Calculated properties

LaGaAl3 (I4mm) | DFT-r2SCAN | reflectance at 450 nm: 58 % | reflectance at 550 nm: 58 % | reflectance at 633 nm: 61 % | reflectance at 650 nm: 61 %